Computed values

RbTiSbO4 in P21/m by r²SCAN → nearest neighbours (Ti–O) 1.77 Å, nearest neighbours (Sb–O) 1.96 Å, nearest neighbours (Rb–O) 2.92 Å
tetragonal La₂Pt₄ZnGe₃ in P-4m2, No. 115 by r²SCAN → mean Bader basin volume (La) 21.0 Å³, mean Bader basin volume (Pt) 23.0 Å³, mean Bader basin volume (Zn) 13.0 Å³, mean Bader basin volume (Ge) 15.6 Å³
tetragonal C₄H₁₂AuN in P4/nmm, No. 129 by r2SCAN+SOC → valence spin splitting 0.00 meV, valence spin splitting coefficient α 0.00 eV Å, conduction spin splitting 0.00 meV, conduction spin splitting coefficient α 0.00 eV Å
K2Cu2NpTe4 in C2/m by r2SCAN+rVV10 → largest spin moment within a sphere 3.37 μB